Computed values

DFT-PBEsol predicts that the (001) RbAgS3 surface (space group #15) (slab thickness = 10.5 Å) has an EA of 3.26 eV.

DFT (LDA) gives an ultrathin sheet of ZrSe2I2 (space group #12) (4L) an EA of 4.72 eV.

HISS predicts that a (100) film of KCuO2 (about 9 Å thick, with Na for the outermost K) has an EA of 3.47 eV.

DFT (r2SCAN) gives the (010) surface of InGa3N2Sb2 (space group Cm) (9.5 Å film) an EA of 4.17 eV.

DFT-PBEsol predicts that the (010) surface of Be2ZnTe3 (space group Cc) (6.1 Å film) has an EA of 4.07 eV.

hybrid DFT (HSE06) gives the (100) Cd4HgSe5 surface (space group #119) (slab thickness = 6.5 Å) an EA of 4.02 eV.

hybrid DFT (HSE06) gives the (001) ullmannite-type IrBiTe surface (slab thickness = 16.3 Å) an EA of 4.37 eV.

hybrid DFT (HSE06) gives the (010) Al5As3Sb2 surface (space group #8) (slab thickness = 6.2 Å) an EA of 4.85 eV.